First-principles data

Formula & Symmetry & Case & Theory & Remark & Result \\
\hline
a-InGaZnO4 at a low density of 5.53 g/cm³ & - & O atom (neighbours Ga at 1.93 Å (which has 4 O), Zn at 2.01 Å (4 O), Zn at 2.08 Å (4 O), In at 2.18 Å (5 O); 2.56 Å from the defect) at an O vacancy holding two H (charge 0; as two H on metals; the missing O was bonded to 3 In and 1 Ga; nearest metals Ga at 1.9 Å, In at 2.3 Å, In at 2.4 Å, In at 2.8 Å and In at 3.6 Å) & HSE06 ΔSCF on r²SCAN geometries & not checked against measurements; a learned potential made the glass; includes a lasting rearrangement of the glass & E_B(O 1s) − ⟨E_B(O 1s, defect-free film)⟩ -0.35 eV \\
Ir on Ta's site in amorphous TaC & - & mean over sites & PBEsol on r²SCAN geometries & not checked against measurements; a learned potential made the glass; some hops don't start from their lowest state; sites were chosen for an easy hop of the host's atom & ΔE‡ for the hop into a neighboring Ta vacancy 0.72 eV \\
gas-phase oxidative addition MoCp(CO)(NO) + SiH2Cl2 → Mo(SiH2Cl)CpCl(CO)(NO) & - & - & ωB97X-D3(BJ) & - & r(Si···Cl) in the product (cleaved bond) 2.62 Å; Si–Cl Mayer bond order in the product (broken bond) 0.28; r_Mo–Si (new bond, product geometry) 2.49 Å; MBO(Mo–Si) for the new bond in the product 0.77; r_Mo–Cl (new bond, product geometry) 2.46 Å; MBO(Mo–Cl) for the new bond in the product 0.77 \\
baddeleyite (ZrO2) & - & Cd_Zr center, ground-state structure at each charge state q & hybrid DFT (HSE06) & not checked against measurements & change in defect formation energy at -1.5% volumetric strain under hydrostatic deformation, charge state -2, Fermi level at the VBM 149 meV; change in defect formation energy at +1.5% volumetric strain under hydrostatic deformation, charge state -2, Fermi level at the VBM -129 meV; change in defect formation energy at -2% biaxial strain in the (001) plane for charge state -2, with the Fermi level at the VBM 455 meV; change in defect formation energy at +2% biaxial strain in the (001) plane for charge state -2, with the Fermi level at the VBM -368 meV; change in defect formation energy at -1% strain under uniaxial stress along [100], charge state -2, Fermi level at the VBM 105 meV; change in defect formation energy at +1% strain under uniaxial stress along [100], charge state -2, Fermi level at the VBM -108 meV \\
gaseous Rh(iPr-amd)(CO) & - & name: carbonyl(N,N'-diisopropylacetamidinato)rhodium & B2GP-PLYP-D3(BJ)//ωB97X-D3(BJ) & not checked against measurements; spin-contaminated & ionization energy without geometry relaxation 7.36 eV \\
single gas-phase pair of neutral Ti and Ru atoms & - & lowest state found, referenced to the free atoms & scalar-relativistic CCSD(T) & not checked against measurements; less sure, as one determinant describes the pair poorly & interaction energy at a separation of 1.3 Å 14.46 eV; interaction energy at a separation of 1.4 Å 5.077 eV; interaction energy at a separation of 1.5 Å -0.301 eV \\
Ni2Si & Pnma, No. 62 & P_i center & LAK + defect scattering theory & not checked against measurements; may not be converged with the cell's size; a host atom left its site as it relaxed & isotropic average of the dilute-limit defect resistivity per at.% 32.9 μΩ cm per at.% \\
SiMe3(NMe2) adsorbed on bare Mo(110) & - & coverage 0.89 per nm², intact & vdW-DF2 & the same calculation in r2SCAN+rVV10 missed its lab check; at best metastable, as a reacted form is lower in r2SCAN+rVV10 & adsorption energy E_ads (negative = exothermic) -0.65 eV \\
iridium cluster (n = 5) on a bare RuO2(110) substrate & - & before reaction with the surface & DFT-PBEsol & the same calculation in r2SCAN+rVV10 missed its lab check; the slab's magnetism may be an artefact & energy of the heaped or upright form less the flat-lying form -1.18 eV \\
gaseous MgHEt & - & name: ethylhydridomagnesium & ωB97M-V without VV10//ωB97X-D3(BJ) & - & net dipole moment 0.55 D \\
single Ru atom on free-standing monolayer 1H-MoSe2 with a V_MoSe6 vacancy complex (one Mo and its six Se neighbours missing) & - & - & HSE06+rVV10 on r²SCAN+rVV10 geometries & not checked against measurements; the empty opening is metastable; a trap on the path costs more to leave; leaving the opening costs more; this method shows no barrier at that structure & barrier to cross the sheet from its landing position -0.09 eV \\
anatase TiO2:Ge (6 Ge_Ti per 8 f.u.) & - & a single unstressed quasi-random cell & DFT (LDA) & the same calculation in r2SCAN+rVV10 missed its lab check; these methods wrongly put other TiO2 phases below rutile & relative phase energy E − E(rutile) 152.8 meV per formula unit \\